Within LDA, ordered Hf0.5Zr0.25Ti0.25S2 (space group P2/m, No. 10) is found to have a computed band gap of 0.42 eV. An Y dopant on a Mg site (site 2 of 2) in Zn3CdMg2O6 (space group Cm, No. 8) (1 out of 6) was studied in PET-MAD-S 1.6 (machine-learned potential), where its ΔE_sub equals -1.32 eV. Experimentally, unstrained KCl (Fm-3m) has a band gap of 8.69 eV (ambient conditions). KCl (potassium chloride) (space group Immm, No. 71) (at a (110) biaxial strain of -1%) was studied in GGA-PBE, where its computed largest eigenvalue gap in the neighborhood of the Fermi level equals 5.081 eV and its computed highest occupied to lowest unoccupied eigenvalue gap equals 5.081 eV. Within GGA-PBE, a (100) film of CsCNS (about 8 Å thick, with Te for the outermost S) is found to have a CBM depth below vacuum of 1.61 eV.